Computed values

an O vacancy with added 2 H near the interface of amorphous HfO2 on amorphous SiO2 (model 2), 0.3 Å into the amorphous HfO2 from interface 1 / HISS (remark: one site in one model; a metastable level in HSE06; the same calculation in HSE06 missed its lab check) / transition level above valence band of amorphous HfO2 (+1/0): 2.30 eV
hafnium substituting for aluminum near the interface of amorphous HfO2 on amorphous Al2O3, 1.1 Å into the amorphous Al2O3 from interface 1, at a site bonded to 5 O / hybrid DFT (HSE06) (remark: one site in one model; a metastable level; the glass itself may hold the carrier; this method missed its lab check) / transition level above valence band of amorphous HfO2 (+1/0): 5.19 eV / transition level below conduction band of amorphous HfO2 (+1/0): 0.37 eV / transition level above valence band of amorphous Al2O3 (+1/0): 5.30 eV / transition level below conduction band of amorphous Al2O3 (+1/0): 0.14 eV